Formula, Case, Functional, Remark, "Core-level O 1s binding energy (from the vacuum level of the adsorbate-free surface, calibrated to one measured line) [eV]", Core-level O 1s binding-energy shift (relative to the substrate's own line) [eV]
amorphous Al2O3 with 7.2 OH per nm², "O atom (bonded to W) of intact adsorbed WOCl4, coverage 0.90 per nm²", PBEsol ΔSCF on r²SCAN+rVV10 geometries, "its lab check passed, but had no case like this; one small patch, and a learned potential made the glass; the surface is metastable, as it has a lower form; a bond of the surface opens; less sure, as electrons probably drifted into a level that the hole pulls down", 536.53, 0.49